DFT results

formula; method; remark; result
CuAlTe2(110) (I-42d)/GeO2(100) (P4_2/mnm) interface; r2SCAN+rVV10 with HSE06 band edges; -; "band offset VBM(CuAlTe2) − VBM(GeO2) 3.36 eV; band offset CBM(CuAlTe2) − CBM(GeO2) 1.72 eV"
BaTiO3(010) (Amm2)/RbHoS2(10-14) (R-3m) interface; r2SCAN+rVV10; -; "work of separation 0.91 J m⁻²; d_min (film–substrate) 2.18 angstrom; potential step due to the interface dipole -0.47 eV"
Ga2O3(0001) (R-3c)/Mg4Ta2O9(0001) (P-3c1) interface; r2SCAN+rVV10 with HSE06 band edges; -; "band offset VBM(Ga2O3) − VBM(Mg4Ta2O9) 0.53 eV; band offset CBM(Ga2O3) − CBM(Mg4Ta2O9) -0.73 eV"
Ta(110)/Hf-ended SrHfO3(010) (orthorhombic perovskite structure); r2SCAN+rVV10 with HSE06 band edges; -; Schottky barrier Φn 1.89 eV
RuAl(100) (Pm-3m)/ZnSiAs2(100) (I-42d) interface; r2SCAN+rVV10; -; "d_min (film–substrate) 2.28 angstrom; potential step due to the interface dipole -0.19 eV"
P63/mmc RhTe(10-10) on P4/mmm FePt(001); r2SCAN+rVV10; -; "work of separation 2.74 J m⁻²; d_min (film–substrate) 2.46 angstrom; ΔΦ (RhTe relative to FePt) 0.24 eV"
a-Hf0.5Si0.5O1.71N0.19/4H-SiC gate stack; r²SCAN; a learned potential made the glass; "insulator mass density ρ 5.445 g/cm^3; ε_inf (insulator) 3.186"
crystalline Zr3Hf on amorphous HfO2; r²SCAN; "a learned potential made the glass; this method failed its lab check"; gate electrode EWF 3.568 eV
single-layer GaTe supported on Zn(0001); r2SCAN+rVV10; -; "work of separation without relaxation 0.332 J m⁻²; height of the monolayer above the substrate surface 3.441 angstrom; WF of the contact 4.398 eV; vacuum level shift on adding the 2D layer -0.203 eV"
Mg0.25Zn0.75O/Cd0.0625Zn0.9375O on ZnO(0001); HSE06+SOC; -; "band offset CBM(Cd0.0625Zn0.9375O) − CBM(Mg0.25Zn0.75O) -0.502 eV; calculated bandgap of Mg0.25Zn0.75O 3.037 eV; calculated bandgap of Cd0.0625Zn0.9375O 2.286 eV"
Fe(110)/TaN-ended Ta2N(−12−11) (ε-Fe2N structure); r2SCAN+rVV10; -; interfacial spacing d 2.07 angstrom
film of Ti on SiGe(110); r2SCAN with HSE06 band edges; -; "Schottky barrier Φn 0.60 eV; Schottky barrier Φp 0.43 eV"
NiSi2(110) (Fm-3m)/CuBSe2(101) (I-42d) interface; r2SCAN+rVV10; this method failed a lab check: work of separation; work of separation 1.23 J m⁻²
YScO3(110) (Pnma)/Ca3Ti2O7(110) (Cmc2_1) interface; r2SCAN+rVV10 with HSE06 band edges; -; "band offset VBM(YScO3) − VBM(Ca3Ti2O7) 0.47 eV; band offset CBM(YScO3) − CBM(Ca3Ti2O7) 2.75 eV"
Ti3Al(10-10) (P6_3/mmc)/ScN(100) (Fm-3m) interface; r2SCAN+rVV10 with HSE06 band edges; this method failed a lab check: a barrier's change between two metals on one substrate; "Schottky barrier Φn -0.09 eV; Schottky barrier Φp 1.01 eV"
crystalline NbVC2/a-ZrO2 interface, with 7 interfacial O atoms per nm²; r2SCAN with HSE06 band edges; "a learned potential made the glass; doubtful"; Schottky barrier Φp 3.936 eV